[r²SCAN] HoScS3 [Pnma], at 600 K: frequency below which heat is carried (50%) = 51 cm-1, frequency below which heat is carried (90%) = 256 cm-1